Task: estimate the r²SCAN result for BaPtSnSi$_2$ in I4mm, tetragonal.
Answer: formation enthalpy -0.63 eV per atom

Q: What does r²SCAN give for Ag$_6$Zn$_6$Sn in Immm, orthorhombic?
A: The formation enthalpy is 0.00 eV per atom.

Task: estimate the r²SCAN result for Ba2In3Al5 in P-4m2.
Answer: formation enthalpy -0.34 eV per atom

Task: estimate the r2SCAN+rVV10 result for Li$_3$TlTiS$_4$ in P-43m, cubic.
Answer: formation enthalpy -1.29 eV per atom